| formula | symmetry | system | method | remark | result |
|---|---|---|---|---|---|
| adsorbed CH3N(CH)CH2CN(CH3)CH3 on Co(0001) | - | - | r2SCAN+rVV10//rev-vdW-DF2 | the same calculation in rev-vdW-DF2 missed its lab check | formation energy relative to CH4(g), NH3(g) and H2(g) 6.79 eV |
| L10 TiGa | P4/mmm | - | DFT-r2SCAN | not checked against measurements | spin-summed Fermi surface area 31.1 Å⁻²; average Fermi velocity 5.14 ×10⁵ m/s; density of states at the Fermi level 0.608 states/(eV atom) |
| second transition state in the aqueous cleavage of the Ge-Ge bond of Ge(GeH3)2(OH)-GeH3 (a cluster model of germanium) by F⁻ | - | 3 further explicit waters, etchant at 1 mol/L, direct path with no adduct; at this point: H transfer | ωB97M-V/SMD//B3LYP-D4 | - | charge of the central Ge in Knizia's intrinsic atomic orbital scheme 0.93 e; IAO charge on the leaving Ge -0.07 e |
| polar orthorhombic (Pca21) HfO2 with Al on 6.25% of the cation sites and compensating vacancies on 1.56% of the O sites | - | (111) film at +1% biaxial strain, one quasi-random Hf30Al2O63 cell, uniform polarization reversal with oxygen crossing the cation planes, through Pbcm | HSE06 on r2SCAN+rVV10 geometries | - | calculated bandgap (at the transition state) 5.17 eV |
| electron-induced heterolytic cleavage SiH3(SH) → SiH2(SH)⁺ + H⁻ in the gas phase | - | - | ωB97M-V//ωB97X-D3(BJ) | not checked against measurements | thermochemical threshold at 0 K 10.27 eV |
| amorphous InGaZnO4 of low density (4.75 g/cm³) | - | In atom (neighbours O at 2.10, 2.15, 2.15, 2.18 and 2.19 Å; nearest metal Zn at 2.92 Å; 4.38 Å from the defect) at an O vacancy (charge +1; the missing O was bonded to 3 In; nearest metals In at 1.8 Å, In at 2.0 Å, In at 2.2 Å, Zn at 3.2 Å and Zn at 3.4 Å) | DFT-r2SCAN | a learned potential made the glass; this form is never the stable one in HSE06 | integrated s spin density within the atom's PAW sphere 0.004 electrons; α minus β p-electron population in the atom's PAW sphere 0.000 electrons; d spin density integrated over the atom's PAW sphere 0.001 electrons |
| 2H-AlN | - | Al on the N site, charge -1, spin 1/2, about Cs symmetry, nucleus: Al with 3 N at 1.89 to 1.90 Å and 1 Al at 2.25 Å, 2.25 Å from the atom with the most spin | DFT-HSE06 | - | ²⁷Al quadrupolar coupling constant -7.35 MHz; electric field gradient asymmetry parameter 0.05; ∫(ρ↑ − ρ↓) dV over the atom's Voronoi cell 0.013 electrons; PAW-sphere s spin population of the atom -0.003 electrons; net p-electron spin within the atom's projector augmented-wave sphere -0.004 electrons; d-projected spin magnetization within the atom's PAW sphere 0.003 electrons |
| Si2* cracking to 2 atomic Si* on a CoAl(110) slab with an Al/Co mixed termination | - | - | rev-vdW-DF2 | not checked against measurements | surface reaction energy ΔE, each adsorbate in its own cell -0.16 eV |
| hexagonal VSi2 | P6222 | (10-10) surface plane, outer planes as cut: Si2/V/Si2/Si at depths of 0.0/0.6/1.3/1.9 Å | RPBE//rev-vdW-DF2 | not checked against measurements | E_surf (at mid-range chemical potentials) 2.07 J m⁻² |
| the reaction NiCp2* → Ni(cyclo[CCHCHCHCH])(Cp)* + H* on Ni/Si-terminated NiSi(111) precovered with 2.6 H per nm² | - | 1.54 nm² cell | harmonic transition-state theory on RPBE//rev-vdW-DF2 | any barrier to entering the layer is left out; may be too fast, as any rise to the separated fragments isn't counted | log10 of the reactive sticking coefficient at 300 °C, neglecting site blocking by the layer -11.1 |
| hydroxylated w-ZnO(0001) with a bridging OH density of 5.6 nm⁻² | - | band of the Mo-O stretch of O bonded to Mo (one mode per cell) at the reacting site after the step O-H* + MoO2Cl2 → O-MoO2Cl* + HCl, 1.1 nm² cell | rev-vdW-DF2 | such values missed their lab check in r2SCAN+rVV10; the slab has an unscreened polarization field; the product may have lower forms | harmonic wavenumber 973 cm⁻¹ |
| clean Cu(111) | - | reaction [C2H5S]* + Ru(EtCp)2 → EtCp* + [C2H5S]Ru(EtCp) (Ru(EtCp)2 = bis(ethylcyclopentadienyl)ruthenium) at a full inhibitor layer of ethanethiol (bound by EtSH → C2H5S* + ½ H2; 6.1 per nm²), 1.48 nm² cell, gas at 10 Pa | transition-state theory on rev-vdW-DF2//r2SCAN+rVV10 | not checked against measurements; a higher saddle may lie on the way; a surface atom is drawn up, over an unknown barrier; an inhibitor lifts off the surface, over an unknown barrier; from a constrained structure, not a true saddle; with estimated vibrations | lg(r_net / s⁻¹) per site, competing pathways excluded, T = 150 °C -44.2; lg(r_net / s⁻¹) per site, competing pathways excluded, T = 250 °C -35.1; lg(r_net / s⁻¹) per site, competing pathways excluded, T = 350 °C -29.0 |
| α-quartz SiO2 | - | O–O defect pair (O_i–O_i), charge 0, spin 1, about C1 symmetry, nucleus: O with 2 Si at 1.62 Å, 2.78 Å from the atom with the most spin | DD-PBE0 on HSE06 geometries | - | ¹⁷O Fermi contact term -1.31 MHz; A_dip(¹⁷O) (A∥ = A_iso + 2A_dip) -0.59 MHz; ¹⁷O quadrupole coupling constant -5.73 MHz; ∫(ρ↑ − ρ↓) dV over the atom's Voronoi cell 0.003 electrons |
| product complex for the gas-phase abstraction reaction TiBr4 + CH3 → TiBr3 + CH3Br | - | doublet | PW6B95-D3(BJ)//ωB97X-D3(BJ) | not checked against measurements | relative enthalpy at 298 K (vs. separated reactants) -56.0 kJ/mol |
| bare Ru(0001) vs. hydroxylated m-ZrO2(-111), σ(μ-OH) = 4.5 nm⁻² | - | initial uptake of bis(2,4-dimethylpentadienyl)ruthenium with no inhibitor, precursor at 10 Pa | transition-state theory on r2SCAN+rVV10 (no better than guessing on published processes) | this method missed its lab check on sticking probabilities; first steps on ideal surfaces, not a film's selectivity; this approach missed its lab check on selectivity; uptake on Ru(0001) may be too high; uptake on ZrO2 may be too high | base-10 logarithm of the uptake rate on Ru(0001) relative to ZrO2 at 150 °C 9.6; base-10 logarithm of the uptake rate on Ru(0001) relative to ZrO2 at 250 °C 8.8; base-10 logarithm of the uptake rate on Ru(0001) relative to ZrO2 at 350 °C 8.2 |
| gas-phase dissociation GeCpMe3 → GeMe3 + Cp | - | - | B2GP-PLYP-D3(BJ)//ωB97X-D3(BJ) | not checked against measurements | D_0 2.88 eV |